DFT results

galena (PbS) (Fm-3m), interstitial Mn, with the pure elements as reservoirs
functional: r²SCAN+rVV10 with HSE06 band edges
remark: a lower state may be missing; not checked against measurements
defect formation energy E^f for a mid-gap Fermi level: 0.07 eV
preferred defect charge q with the electron chemical potential at mid-gap: 2 e

C1 N4 Si2 (No. 41), Ba_Si center, with the pure elements as reservoirs
functional: rev-vdW-DF2 with HSE06 band edges
remark: not converged with the cell's size; not checked against measurements
defect formation energy E^f for a mid-gap Fermi level: 1.89 eV
preferred defect charge q with the electron chemical potential at mid-gap: -2 e

Al3 In1 P4 (No. 215), Be_Al center, an ordered alloy, with the pure elements as reservoirs
functional: HSE06
remark: not checked against measurements
defect formation energy E^f for a mid-gap Fermi level: 1.11 eV
preferred defect charge q with the electron chemical potential at mid-gap: -1 e
formation energy (charge 0, Fermi level at VBM): 2.05 eV
formation energy (charge -1, Fermi level at VBM): 2.31 eV

Mg1 Se2 Zn1 (No. 115), Gd_Mg center, an ordered alloy, with the pure elements as reservoirs
functional: HSE06
remark: the guest's 4f shell is frozen; not checked against measurements
defect formation energy E^f for a mid-gap Fermi level: -0.86 eV
preferred defect charge q with the electron chemical potential at mid-gap: 1 e
formation energy (charge +1, Fermi level at VBM): -2.33 eV

As2 Se3 (No. 12), Ca_As center, on the 4i site with 6 Se neighbours at a mean 2.68 Å, with the pure elements as reservoirs
functional: rev-vdW-DF2 with HSE06 band edges
remark: not checked against measurements
defect formation energy E^f for a mid-gap Fermi level: -3.27 eV
preferred defect charge q with the electron chemical potential at mid-gap: -1 e

rhombohedral Bi2Se3, C_Bi center, with the pure elements as reservoirs
functional: r²SCAN+rVV10 with HSE06 band edges
remark: not checked against measurements
defect formation energy E^f for a mid-gap Fermi level: 4.25 eV
preferred defect charge q with the electron chemical potential at mid-gap: 1 e

Mg1 O2 Zn1 (No. 26), Ce_Mg center, an ordered alloy, with the pure elements as reservoirs
functional: rev-vdW-DF2 with HSE06 band edges
remark: an unsure finite-size correction; not checked against measurements
defect formation energy E^f for a mid-gap Fermi level: -1.47 eV
preferred defect charge q with the electron chemical potential at mid-gap: 2 e

ferroelectric SrBi2Ta2O9, Ag_Bi center, with the pure elements as reservoirs
functional: rev-vdW-DF2 with HSE06 band edges
remark: not checked against measurements
defect formation energy E^f for a mid-gap Fermi level: 3.69 eV
preferred defect charge q with the electron chemical potential at mid-gap: -2 e

Bi1 Sb1 Te3 (No. 10), Cu_Bi center, an ordered alloy, with the pure elements as reservoirs
functional: rev-vdW-DF2 with HSE06 band edges
remark: an unsure finite-size correction; not checked against measurements
defect formation energy E^f for a mid-gap Fermi level: 0.75 eV
preferred defect charge q with the electron chemical potential at mid-gap: -2 e

tetragonal PbTiO3 (P4mm), interstitial K, with the pure elements as reservoirs
functional: rev-vdW-DF2 with HSE06 band edges
remark: a lower state may be missing; not checked against measurements
defect formation energy E^f for a mid-gap Fermi level: 2.40 eV
preferred defect charge q with the electron chemical potential at mid-gap: 1 e

In1 N1, Br_N center, with the pure elements as reservoirs
functional: rev-vdW-DF2 with HSE06 band edges
remark: an unsure finite-size correction; not converged with the cell's size; not checked against measurements
defect formation energy E^f for a mid-gap Fermi level: -1.13 eV
preferred defect charge q with the electron chemical potential at mid-gap: 2 e

Hf1 O4 Zr1 (No. 4), K_Zr center, an ordered alloy, with the pure elements as reservoirs
functional: rev-vdW-DF2 with HSE06 band edges
remark: not checked against measurements
defect formation energy E^f for a mid-gap Fermi level: 7.61 eV
preferred defect charge q with the electron chemical potential at mid-gap: -3 e

Hf1 O4 Si1 (No. 141), Ti_i center, with the pure elements as reservoirs
functional: rev-vdW-DF2 with HSE06 band edges
remark: a lower state may be missing; not checked against measurements
defect formation energy E^f for a mid-gap Fermi level: 2.60 eV
preferred defect charge q with the electron chemical potential at mid-gap: 2 e

Al1 In1 P2 (No. 115), Cr_Al center, with the pure elements as reservoirs
functional: r²SCAN with HSE06 band edges
remark: not checked against measurements
defect formation energy E^f for a mid-gap Fermi level: 1.74 eV
preferred defect charge q with the electron chemical potential at mid-gap: 0.00 e